Crystal	Space group	System	Functional	Remark	Result
Sr5AgO6	No. 12	neutral strontium self-interstitial, 36-atom cell, from the pure elements	r²SCAN	doubtful: a label or description may not fit the structure that was computed	formation energy -3.24 eV
Cu3Al	No. 139	palladium substituting for copper (site 2 of 2), 6.67% Pd	r²SCAN	-	density of states within about 0.4 eV of the Fermi level 0.294 states/eV per atom
K3Na3Bi2	No. 156	-	r²SCAN	-	mean electron effective mass 0.08 electron masses
IrRh2Al3(110) surface	No. 123	8.4 Å film	r²SCAN	-	surface energy 2.08 J/m²
La2Sb(001) surface	No. 129	9.0 Å film	v2-sregTM	-	work function 2.24 eV
Hf2S3Se	No. 6	sheet, 4 layers	HISS+SOC	-	computed smallest direct gap 1.955 eV; hole mass (harmonic mean over directions) 0.247 m_e
D022 WNi3(100) surface	-	8.9 Å film	optB86b-vdW	-	density of states within about 0.2 eV of the Fermi level 0.855 states/eV per atom
Ru6TaMo5Ni4	Fmm2	-	r²SCAN+rVV10	-	density of states within about 0.4 eV of the Fermi level 0.806 states/eV per atom
Sc3PdGa2	P4/mmm	(101) surface, 9.4 Å film	PET-MAD-S 1.6 (machine-learned potential)	-	surface energy 1.45 J/m²
MnCoPd6	No. 123	neutral oxygen interstitial, 32-atom cell, from the pure elements	HSE	doubtful: it includes the strain energy of another functional's geometry	formation energy 0.63 eV
Ru3Rh3Co	R3m	Cu substituting for Ru (site 3 of 3), 16.7% Cu	PBEsol+DMFT	-	largest lasting moment of a d shell in the paramagnet 0.871 μB; largest instantaneous moment of a d shell 1.693 μB
PtCd4	No. 87	-	r²SCAN	-	density 11.30 g/cm³; mean distance to the nearest neighbour 2.932 Å; lattice constant a 6.717 Å; lattice constant c 4.198 Å; mean distance from Cd to its 12 nearest neighbours 2.998 Å